Simulation summary

1. RhAg3Sn4 [P2/m]: r2SCAN+rVV10 calculated band gap 0.00 eV
2. InPS4 [I-4]: LDA hole mass (harmonic mean over directions) 0.901 m_e
3. Hf1 N8 Si5 [I-4]: GFN1-xTB (tight binding) electron effective mass 4.35 m_e
4. In1 N4 Sc2 Y1 [I-4m2], under biaxial strain of -1.2% in the (110) plane: PBE lattice constant a 4.667 Å, lattice constant c 9.225 Å, density 5.780 g/cm³, mean distance to the nearest neighbour 2.244 Å, shortest distance from Sc to its first shell of neighbours 2.201 Å, longest distance from Sc to its first shell of neighbours 2.336 Å
5. Ba2ZrTaO6 [P4/mmm]: MACE-MPA-0 (machine-learned potential) volume 14.8 Å³/atom
6. Cr1 P1 Te4, atomically thin sheet: PBE mean distance to the nearest neighbour 2.543 Å, height between the outermost atoms 4.109 Å, lattice constant a 8.052 Å, lattice constant b 12.82 Å, mean distance from the Te site to its first shell of neighbours 2.522 Å
7. RuMoCN [P-6m2]: MACE-MPA-0 (machine-learned potential) formation energy 0.21 eV/atom
8. Nb1 S4 Ti1 [P21/c]: PET-OMat-S (machine-learned potential) volume 19.7 Å³/atom